Calculated properties

aqueous Si(OH)2F-OSi(OH)3 + HF reaction (Si–O cleavage, SiO2 cluster model), no extra explicit waters, [etchant] = 1 mol/L, alternative (non-lowest) associative route / LC-ωPBE-D3(BJ)/SMD//B3LYP-D4 (remark: this method missed its lab check) / activation free energy at 25 °C (largest rise from the reactants or any earlier minimum): 102.5 kJ/mol
fluorinated w-ZnO(10-10), 11.9 F nm⁻², Cl atom (in Cl3Zr; bonded to Zr, and to Zn of the surface) of reacted ZrCl4 (split into Cl3F2Zr (with F2 from the slab, on O and Zn) and Cl (on Zn)), surface coverage 0.75 nm⁻² / r2SCAN ΔSCF on r2SCAN+rVV10 geometries (remark: not checked against measurements; the surface is metastable, as it has a lower form; other products may be lower) / EB(Cl 2p3/2) − EB(Cl 2p3/2, Cl bonded to Zr in ZrCl4 gas): -0.02 eV / initial-state term of ΔEB(Cl 2p3/2) relative to Cl attached to Zr in ZrCl4 gas: 1.18 eV / final-state contribution to the Cl 2p3/2 core-level shift relative to Cl bonded to Zr in gas-phase ZrCl4: -1.20 eV
gaseous CuCl(NH2), name: amidochlorocopper / G0W0@ωB97X-D3(BJ)//ωB97X-D3(BJ) (remark: not checked against measurements) / vertical ionization energy from occupied level 1 (counted from the HOMO, degenerate levels as one): 10.2 eV / vertical ionization energy from occupied level 2 (counted from the HOMO, degenerate levels as one): 10.3 eV / vertical ionization energy from occupied level 3 (counted from the HOMO, degenerate levels as one): 10.3 eV / vertical ionization energy from occupied level 4 (counted from the HOMO, degenerate levels as one): 10.6 eV / vertical ionization energy from occupied level 5 (counted from the HOMO, degenerate levels as one): 10.9 eV / vertical ionization energy from occupied level 6 (counted from the HOMO, degenerate levels as one): 11.3 eV
wurtzite indium nitride (P6_3mc, #186), silicon dopant on an indium site (Si_In), in the q = +1 charge state / HSE06 / on-site spring constant k_min of silicon in the most compliant direction: 24.4 eV/Å² / intermediate principal on-site spring constant k_mid of silicon: 24.4 eV/Å² / on-site force constant of Si along the stiffest direction: 24.5 eV/Å²
reaction Ir(hfac)(CO)2* → Ir(hfac)(CO)* + CO* on Ir(111) precovered with 6.2 CH3 per nm², 1.61 nm² cell, hfac: hexafluoroacetylacetonate / harmonic transition-state theory on RPBE//rev-vdW-DF2 (remark: may be too fast, as any rise to the separated fragments isn't counted) / log10 of the reactive sticking coefficient at 300 °C, neglecting site blocking by the layer: -18.7
one Br atom on free-standing single-layer 1H-WS2 with an opposite-face S divacancy of minimal separation / HSE06-D3(BJ) on r2SCAN+rVV10 geometries (remark: r2SCAN+rVV10 missed the one such barrier measured; bonds of the sheet break open; new bonds form within the sheet; an electronic state is unsure; the atom probably desorbs more easily than it passes; partly strain, at r2SCAN+rVV10's lattice constant) / energy barrier for passing through the sheet from the landing site: 4.39 eV
surface-hydroxylated anatase TiO2(001) (4.7 OH_t/nm²), adsorbed product of the step O-H* + SiH3(NiPr2) → O-SiH3* + HNiPr2, surface coverage 0.78 nm⁻² / r2SCAN on r2SCAN+rVV10 geometries (remark: the real surface's full reconstruction is left out; the product may have lower forms) / ΔE_vac relative to the adsorbate-free surface: 0.02 eV
first transition state for wet HF2⁻ cleavage of the Si-O bond in Si(CH3)(OH)2-OSiH3, a low-k organosilicate cluster model, in water, 6 further explicit waters, etchant at 1 mol/L, associative path; at this point: Si-F forms / B3LYP-D4/C-PCM / Si(central)–O(leaving) bond length: 1.672 angstrom / imag. freq. (abs. value): 141 cm⁻¹ / length of the forming Si–F bond: 2.279 angstrom / angle of the bond being formed to the leaving-group bond: 171 °
S-decorated O vacancy near the interface of amorphous HfO2 on amorphous In3GaZn2O8, depth in a-In3GaZn2O8 = 0.5 Å, relative to interface 1 / TASK (remark: one site in one model; the glass itself may hold the carrier; includes a wider rearrangement of the stack; the same calculation in HSE06 missed its lab check) / Fermi level above the amorphous In3GaZn2O8 VBM at which charge states +6 and 0 have equal formation energy: 0.67 eV
amorphous SiO_x (x = 1.5) in a supercell of composition Si44O66, reaction Si-Si + HCl → Si-Cl + H-Si of one molecule with one Si-Si bond, one typical site, d(Si–Si) = 2.33 Å, attacked Si bound to 3 O + 1 Si, leaving Si to 1 O + 3 Si, ∠(attacked–leaving–neighbor) = 104°, 108°, 114° / PBE0-D3(BJ) on r2SCAN+rVV10 geometries (remark: not checked against measurements; the glass is a bond-switching model) / pre-reaction complex (PRC) formation energy from the free gas molecule and the empty glass host: -0.18 eV
β-Si3N4(0001) (NH2: 6.0 nm⁻², NH: 6.0 nm⁻²), band of the rock of NH2 bonded to Si (mixed with the motion of the slab's own bonds; 7 modes per cell) at the reacting site before the step N-H* + MoCl5 → N-MoCl4* + HCl, A_cell = 1.5 nm² / r2SCAN+rVV10 (remark: not checked against measurements) / surface-normal component of the infrared intensity per cell: 13 km/mol
gallium zinc oxide (amorphous, 5 Ga per 1 Zn), O atom (bonded to 2 Ga and 1 Zn; 3.11 Å from the defect) at interstitial H (charge -1; as H on metal; nearest metals Ga at 1.6 Å, Ga at 2.3 Å, Ga at 2.6 Å, Ga at 3.0 Å and Ga at 3.2 Å) / LAK on r2SCAN geometries (remark: such values missed their lab check; a learned potential made the glass; usually not the lowest form at this charge) / C_Q(¹⁷O): 3.93 MHz